Computed values

Calculations on orthorhombic ScHf$_2$Nb (Pmm2, No. 25) (-0.75% equibiaxial strain in (001)) with PBE yield a longest Hf–neighbour distance in the first coordination sphere of 3.297 Å and a strain component in the direction normal to (001) of 0.749 %.

Calculations on orthorhombic HfZr$_3$O$_8$ (Pmm2, No. 25) (+1.6% equibiaxial strain in (100)) with r2SCAN yield a longest Hf–neighbour distance in the first coordination sphere of 2.066 Å and a strain component in the direction normal to (100) of -1.212 %.

Calculations on orthorhombic HfWO$_5$ (Pmn2$_1$, No. 31) (-1% equibiaxial strain in (010)) with PBEsol yield a longest Hf–neighbour distance in the first coordination sphere of 2.070 Å and a strain component in the direction normal to (010) of 0.523 %.

With PBEsol, we obtain for monoclinic HfTi$_3$O$_8$ (C2/m, No. 12) (uniaxial [010] strain of -1.5%) a longest Hf–neighbour distance in the first coordination sphere of 2.063 Å and a mean lateral strain ε$_{lat}$ of 0.510 %.

Calculations on Pb2HfTiO6 (Pmm2) with PBEsol yield a longest Hf–neighbour distance in the first coordination sphere of 2.213 Å.

With PBEsol, we obtain for orthorhombic Hf$_4$C$_3$N (Cmmm, No. 65) (uniaxial [100] strain of +1.5%) a longest Hf–neighbour distance in the first coordination sphere of 2.314 Å and a mean lateral strain ε$_{lat}$ of -0.291 %.

Calculations on orthorhombic HfSnO$_4$ (Cmmm, No. 65) (uniaxial [001] strain of +1%) with PBE yield a longest Hf–neighbour distance in the first coordination sphere of 2.099 Å and a mean lateral strain ε$_{lat}$ of -0.326 %.

Calculations on HfTi5N6 (P-1) (-1.2% biaxial strain in the (100) plane) with r2SCAN yield a longest Hf–neighbour distance in the first coordination sphere of 2.182 Å and a strain component in the direction normal to (100) of 0.538 %.

With PBEsol, we obtain for Cs2HfS3 (P21/m) (-2.25% uniaxial strain along [001]) a longest Hf–neighbour distance in the first coordination sphere of 2.688 Å and a mean lateral strain ε$_{lat}$ of 0.614 %.

Calculations on orthorhombic HfZrO$_4$ (Pmmn, No. 59) (+1.6% equibiaxial strain in (001)) with PBE yield a longest Hf–neighbour distance in the first coordination sphere of 2.083 Å and a strain component in the direction normal to (001) of -0.595 %.

With PBE, we obtain for orthorhombic Hf$_2$ZrTiO$_8$ (Cmm2, No. 35) a longest Hf–neighbour distance in the first coordination sphere of 2.107 Å.

With r2SCAN, we obtain for orthorhombic Mg$_3$Hf$_2$O$_7$ (Cmc2$_1$, No. 36) (+1.5% equibiaxial strain in (001)) a longest Hf–neighbour distance in the first coordination sphere of 2.147 Å and a strain component in the direction normal to (001) of -0.852 %.

Calculations on monoclinic HfZrSi$_2$ (P2$_1$/c, No. 14) (uniaxial [001] strain of +1.5%) with PBEsol yield a longest Hf–neighbour distance in the first coordination sphere of 2.887 Å and a mean lateral strain ε$_{lat}$ of -0.393 %.

Calculations on orthorhombic Hf$_2$Zr$_3$Ti$_3$Si$_8$ (Pmm2, No. 25) (at 12 GPa) with r2SCAN yield a longest Hf–neighbour distance in the first coordination sphere of 2.976 Å and a volume strain ε$_V$ of -9.649 %.

Calculations on monoclinic Hf$_5$ZrCN$_5$ (Cm, No. 8) (uniaxial [001] strain of -1.6%) with r2SCAN yield a longest Hf–neighbour distance in the first coordination sphere of 2.318 Å and a mean lateral strain ε$_{lat}$ of 0.413 %.

Calculations on FeB-type HfSi (Pnma) with r2SCAN yield a longest Hf–neighbour distance in the first coordination sphere of 2.875 Å.

With PBE, we obtain for monoclinic Hf$_5$CN$_4$ (C2/m, No. 12) (uniaxial [010] strain of -1.5%) a longest Hf–neighbour distance in the first coordination sphere of 2.313 Å and a mean lateral strain ε$_{lat}$ of 0.378 %.

With PBEsol, we obtain for orthorhombic HfSi$_3$CGe$_3$ (Pmm2, No. 25) a longest Hf–neighbour distance in the first coordination sphere of 2.175 Å.

Calculations on monoclinic HfTiO$_4$ (C2/m, No. 12) (-1.2% equibiaxial strain in (001)) with PBEsol yield a longest Hf–neighbour distance in the first coordination sphere of 2.139 Å and a strain component in the direction normal to (001) of 1.236 %.

With PBE, we obtain for HfO2 (Pca21) (+1% uniaxial strain along [100]) a longest Hf–neighbour distance in the first coordination sphere of 2.296 Å and a mean lateral strain ε$_{lat}$ of -0.205 %.

With PBEsol, we obtain for HfZr4V2N7 (Cm) (-2% biaxial strain in the (001) plane) a longest Hf–neighbour distance in the first coordination sphere of 2.320 Å and a strain component in the direction normal to (001) of 1.343 %.

With PBEsol, we obtain for orthorhombic TiHf$_2$NbO$_8$ (Cmmm, No. 65) (+1.6% equibiaxial strain in (001)) a longest Hf–neighbour distance in the first coordination sphere of 2.111 Å and a strain component in the direction normal to (001) of -1.084 %.

Calculations on HfReS2Te2 (Imm2) (-2% biaxial strain in the (001) plane) with PBE yield a longest Hf–neighbour distance in the first coordination sphere of 2.463 Å and a strain component in the direction normal to (001) of 2.001 %.

Calculations on orthorhombic Hf$_3$Zr$_2$N$_5$ (Immm, No. 71) (uniaxial [010] strain of -4.5%) with PBEsol yield a longest Hf–neighbour distance in the first coordination sphere of 2.284 Å and a mean lateral strain ε$_{lat}$ of 0.741 %.